Calculated properties

Formula	Space group	Functional	Result	experiment
Ga2Se5	No. 12	r²SCAN+D4	density ρ 5.05 g/cc; signed distance to the hull of all other phases (positive above) 36 meV/atom	-
RuIn3	No. 136	r²SCAN+rVV10	density ρ 8.33 g/cc; signed distance to the hull of all other phases (positive above) -217 meV/atom; cohesion energy 3.89 eV per atom	-
HgNiO2	R-3m	r2SCAN meta-GGA	density ρ 9.51 g/cc; signed distance to the hull of all other phases (positive above) 12 meV/atom; cohesion energy 3.48 eV per atom	-
SrGa4	No. 139	r2SCAN meta-GGA	density ρ 5.81 g/cc; cohesion energy 3.11 eV per atom; DOS at EF 0.185 per eV per atom	-
delafossite CuGaO2	R-3m	r²SCAN+rVV10	density ρ 6.36 g/cc; signed distance to the hull of all other phases (positive above) -10 meV/atom; cohesion energy 4.77 eV per atom	density = 6.034 g/cm³ (X-ray)
PON	I212121	r²SCAN+rVV10	density ρ 2.79 g/cc; signed distance to the hull of all other phases (positive above) -58 meV/atom; cohesion energy 5.04 eV per atom	-
cubic perovskite SrNbO3	No. 221	r2SCAN meta-GGA	density ρ 5.76 g/cc; signed distance to the hull of all other phases (positive above) 3 meV/atom; cohesion energy 6.42 eV per atom; DOS at EF 0.24 per eV per atom	-
Ti2Si2O7	No. 12	r2SCAN meta-GGA	density ρ 3.61 g/cc; signed distance to the hull of all other phases (positive above) 39 meV/atom; cohesion energy 6.56 eV per atom	-
D024 HfPd3	No. 194	r2SCAN meta-GGA	density ρ 13.10 g/cc; signed distance to the hull of all other phases (positive above) -121 meV/atom; cohesion energy 5.55 eV per atom; DOS at EF 0.15 per eV per atom	-
Ca5Si7	No. 189	vdW-DF-cx	density ρ 2.50 g/cc; signed distance to the hull of all other phases (positive above) 26 meV/atom; DOS at EF 0.29 per eV per atom	-
PdGe2	No. 58	r²SCAN+rVV10	density ρ 8.02 g/cc; signed distance to the hull of all other phases (positive above) 97 meV/atom; cohesion energy 4.38 eV per atom; DOS at EF 0.34 per eV per atom	-
GdFeO3-type monostrontium ruthenate	-	r2SCAN meta-GGA	density ρ 6.48 g/cc; signed distance to the hull of all other phases (positive above) -19 meV/atom; cohesion energy 5.37 eV per atom; DOS at EF 0.24 per eV per atom	density = 6.484 g/cm³ (orthorhombic)
ScIn3S6	I41/amd	r2SCAN meta-GGA	density ρ 4.07 g/cc; signed distance to the hull of all other phases (positive above) 24 meV/atom; cohesion energy 3.98 eV per atom	-
La2GaP	No. 63	HSE06 hybrid DFT	density ρ 5.51 g/cc; signed distance to the hull of all other phases (positive above) 10 meV/atom	-
InSnSe	No. 166	r²SCAN+rVV10	density ρ 5.48 g/cc; signed distance to the hull of all other phases (positive above) 85 meV/atom; cohesion energy 3.30 eV per atom; DOS at EF 0.07 per eV per atom	-
Mn3Ni7Ge2	No. 139	r2SCAN meta-GGA	density ρ 8.49 g/cc; signed distance to the hull of all other phases (positive above) 44 meV/atom; cohesion energy 4.41 eV per atom; DOS at EF 0.56 per eV per atom	-
YAgPb	No. 189	r2SCAN meta-GGA	density ρ 9.08 g/cc; signed distance to the hull of all other phases (positive above) 19 meV/atom; cohesion energy 3.77 eV per atom; DOS at EF 0.13 per eV per atom	-
AgV2O6	No. 2	r²SCAN+U	density ρ 4.87 g/cc; signed distance to the hull of all other phases (positive above) 7 meV/atom	-
Rb2CeO3	No. 12	r2SCAN meta-GGA	density ρ 5.18 g/cc; signed distance to the hull of all other phases (positive above) -80 meV/atom; cohesion energy 4.90 eV per atom	Rb2CeO3 (high-temperature, α-NaFeO2 type, R-3m): density = 4.94 g/cm³ (powder)
ZrTa2N4	No. 63	r2SCAN meta-GGA	density ρ 10.80 g/cc; cohesion energy 7.27 eV per atom; DOS at EF 0.43 per eV per atom	-
SrPtGe2	No. 63	r2SCAN meta-GGA	density ρ 8.23 g/cc; signed distance to the hull of all other phases (positive above) 66 meV/atom; cohesion energy 4.53 eV per atom; DOS at EF 0.33 per eV per atom	-
Pr5CuBi3	No. 193	r²SCAN+rVV10	density ρ 8.71 g/cc; signed distance to the hull of all other phases (positive above) 18 meV/atom; DOS at EF 0.79 per eV per atom	-
praseodymium monobismuthide	No. 225	r²SCAN+rVV10	density ρ 8.38 g/cc; signed distance to the hull of all other phases (positive above) -239 meV/atom; DOS at EF 0.12 per eV per atom	-
La6Rh2Ag	No. 162	r2SCAN meta-GGA	density ρ 5.97 g/cc; signed distance to the hull of all other phases (positive above) 108 meV/atom; cohesion energy 4.52 eV per atom; DOS at EF 1.04 per eV per atom	-